Computed values

When a pair made of a F-for-O substitution and a Hf-for-Al substitution in alpha-Al2O3 (charge +1, spin 1/2, about C1 symmetry, nucleus: Hf with 5 O at 1.99 to 2.12 Å and 1 F at 2.10 Å, part of the defect and with the most spin) is calculated with HSE06 hybrid DFT (remark: hardly checked against measurements for such a metal; the orbital term is left out, and may be large; the isotropic part lacks core polarization), the ¹⁷⁷Hf principal hyperfine coupling constant (smallest in magnitude) is 17.6 MHz, the intermediate-magnitude principal value of the ¹⁷⁷Hf hyperfine tensor is -20.2 MHz and the principal component of A(¹⁷⁷Hf) with the largest absolute value is 34.2 MHz.